r2SCAN meta-GGA predicts that the scandium iridium germanide ScIrGe [P-62m, No. 189] has a reflectivity (450 nm) of 43 %, a reflectivity (550 nm) of 41 %, a reflectivity (633 nm) of 50 % and a reflectivity (650 nm) of 52 %.
r2SCAN meta-GGA predicts that CoRh₃Ga₂ intermetallic [P4/mmm, No. 123] has a reflectivity (450 nm) of 57 %, a reflectivity (550 nm) of 54 %, a reflectivity (633 nm) of 51 % and a reflectivity (650 nm) of 50 %.
r2SCAN meta-GGA predicts that Ba2AuIn [P21/m] has a reflectivity (450 nm) of 36 %, a reflectivity (550 nm) of 48 %, a reflectivity (633 nm) of 51 % and a reflectivity (650 nm) of 52 %.
r2SCAN meta-GGA predicts that BaPtCu intermetallic [P-6m2, No. 187] has a reflectivity (450 nm) of 44 %, a reflectivity (550 nm) of 44 %, a reflectivity (633 nm) of 39 % and a reflectivity (650 nm) of 39 %.
r2SCAN+rVV10 predicts that Y6SnAs2Te3 [C2/m] has a reflectivity (450 nm) of 31 %, a reflectivity (550 nm) of 31 %, a reflectivity (633 nm) of 32 % and a reflectivity (650 nm) of 32 %.
r2SCAN meta-GGA predicts that Ca2MgPt4Zn3 [P-4m2] has a reflectivity (450 nm) of 52 %, a reflectivity (550 nm) of 64 %, a reflectivity (633 nm) of 64 % and a reflectivity (650 nm) of 64 %.
r2SCAN meta-GGA predicts that the lanthanum osmium silicide LaOsSi [P4/nmm, No. 129] has a reflectivity (450 nm) of 42 %, a reflectivity (550 nm) of 41 %, a reflectivity (633 nm) of 42 % and a reflectivity (650 nm) of 40 %.
r2SCAN meta-GGA gives hafnium(III) nitride [P6₃/mmc, No. 194] a reflectivity (450 nm) of 57 %, a reflectivity (550 nm) of 67 %, a reflectivity (633 nm) of 70 % and a reflectivity (650 nm) of 69 %.
r2SCAN meta-GGA gives HfSi2 [Fddd] a reflectivity (450 nm) of 51 %, a reflectivity (550 nm) of 53 %, a reflectivity (633 nm) of 51 % and a reflectivity (650 nm) of 51 %.
r2SCAN meta-GGA gives LaNiIrGa₂ intermetallic [I-4m2, No. 119] a reflectivity (450 nm) of 48 %, a reflectivity (550 nm) of 49 %, a reflectivity (633 nm) of 56 % and a reflectivity (650 nm) of 57 %.
r2SCAN meta-GGA gives the hafnium niobium carbide HfNb₅C₆ [C2/m, No. 12] a reflectivity (450 nm) of 32 %, a reflectivity (550 nm) of 36 %, a reflectivity (633 nm) of 46 % and a reflectivity (650 nm) of 47 %.
r2SCAN meta-GGA predicts that the platinum silver boride Pt₃AgB [R-3m, No. 166] has a reflectivity (450 nm) of 48 %, a reflectivity (550 nm) of 51 %, a reflectivity (633 nm) of 60 % and a reflectivity (650 nm) of 62 %.
r2SCAN meta-GGA predicts that LuTc4Ge2 [Cmmm] has a reflectivity (450 nm) of 55 %, a reflectivity (550 nm) of 51 %, a reflectivity (633 nm) of 49 % and a reflectivity (650 nm) of 49 %.
r2SCAN meta-GGA gives Sc₃RuPt₂ intermetallic [P-3m1, No. 164] a reflectivity (450 nm) of 36 %, a reflectivity (550 nm) of 37 %, a reflectivity (633 nm) of 52 % and a reflectivity (650 nm) of 55 %.
r2SCAN meta-GGA gives the barium copper germanide BaCu₂Ge₂ [I4/mmm, No. 139] a reflectivity (450 nm) of 50 %, a reflectivity (550 nm) of 50 %, a reflectivity (633 nm) of 47 % and a reflectivity (650 nm) of 47 %.
r2SCAN meta-GGA gives LaAgSn [Pnma] a reflectivity (450 nm) of 49 %, a reflectivity (550 nm) of 49 %, a reflectivity (633 nm) of 49 % and a reflectivity (650 nm) of 49 %.
r2SCAN meta-GGA predicts that Hf₂Ir₂Sn intermetallic [P4/mbm, No. 127] has a reflectivity (450 nm) of 49 %, a reflectivity (550 nm) of 49 %, a reflectivity (633 nm) of 52 % and a reflectivity (650 nm) of 54 %.
r2SCAN meta-GGA gives the cobalt zinc silicide CoZn₂Si [P6₃/mmc, No. 194] a reflectivity (450 nm) of 46 %, a reflectivity (550 nm) of 45 %, a reflectivity (633 nm) of 45 % and a reflectivity (650 nm) of 45 %.
r2SCAN meta-GGA predicts that ordered Zr₀.₅Ti₂.₅N₂ [C2/m, No. 12] has a reflectivity (450 nm) of 50 %, a reflectivity (550 nm) of 53 %, a reflectivity (633 nm) of 57 % and a reflectivity (650 nm) of 58 %.
r2SCAN meta-GGA predicts that Sr3Pd4Al7 [C2/m] has a reflectivity (450 nm) of 44 %, a reflectivity (550 nm) of 53 %, a reflectivity (633 nm) of 56 % and a reflectivity (650 nm) of 58 %.
r2SCAN+rVV10 gives Ag₂GeTe₃ [Imm2, No. 44] a reflectivity (450 nm) of 31 %, a reflectivity (550 nm) of 28 %, a reflectivity (633 nm) of 27 % and a reflectivity (650 nm) of 27 %.
r2SCAN meta-GGA predicts that BaAg₂Sn₂ intermetallic [I4/mmm, No. 139] has a reflectivity (450 nm) of 40 %, a reflectivity (550 nm) of 68 %, a reflectivity (633 nm) of 73 % and a reflectivity (650 nm) of 73 %.
r2SCAN meta-GGA gives the palladium boride Pd₅B₂ [C2/c, No. 15] a reflectivity (450 nm) of 51 %, a reflectivity (550 nm) of 57 %, a reflectivity (633 nm) of 60 % and a reflectivity (650 nm) of 60 %.
r2SCAN meta-GGA gives La₄Pt₃Cu intermetallic [Pmm2, No. 25] a reflectivity (450 nm) of 43 %, a reflectivity (550 nm) of 42 %, a reflectivity (633 nm) of 43 % and a reflectivity (650 nm) of 44 %.
r2SCAN meta-GGA gives Sr₂AgGa₅ intermetallic [Cmcm, No. 63] a reflectivity (450 nm) of 58 %, a reflectivity (550 nm) of 56 %, a reflectivity (633 nm) of 57 % and a reflectivity (650 nm) of 57 %.
r2SCAN meta-GGA gives Pd₂Ag₃ intermetallic [P2₁/m, No. 11] a reflectivity (450 nm) of 55 %, a reflectivity (550 nm) of 60 %, a reflectivity (633 nm) of 62 % and a reflectivity (650 nm) of 62 %.
r2SCAN meta-GGA predicts that Ni₃Sn intermetallic [Pmmn, No. 59] has a reflectivity (450 nm) of 45 %, a reflectivity (550 nm) of 56 %, a reflectivity (633 nm) of 60 % and a reflectivity (650 nm) of 61 %.
r2SCAN meta-GGA gives YbNbB₂O₆ [R-3, No. 148] a reflectivity (450 nm) of 11 %, a reflectivity (550 nm) of 10 %, a reflectivity (633 nm) of 10 % and a reflectivity (650 nm) of 10 %.
r2SCAN meta-GGA predicts that the lanthanum iridium silicide La₃Ir₂Si₃ [Cmcm, No. 63] has a reflectivity (450 nm) of 47 %, a reflectivity (550 nm) of 48 %, a reflectivity (633 nm) of 46 % and a reflectivity (650 nm) of 46 %.
r2SCAN meta-GGA predicts that La2AgAu [P21/m] has a reflectivity (450 nm) of 46 %, a reflectivity (550 nm) of 59 %, a reflectivity (633 nm) of 62 % and a reflectivity (650 nm) of 63 %.
r2SCAN meta-GGA predicts that LaAg₃ intermetallic [P6₃/mmc, No. 194] has a reflectivity (450 nm) of 52 %, a reflectivity (550 nm) of 58 %, a reflectivity (633 nm) of 70 % and a reflectivity (650 nm) of 71 %.
r2SCAN meta-GGA gives BaNbS3 [Pm-3m] a reflectivity (450 nm) of 46 %, a reflectivity (550 nm) of 34 %, a reflectivity (633 nm) of 24 % and a reflectivity (650 nm) of 24 %.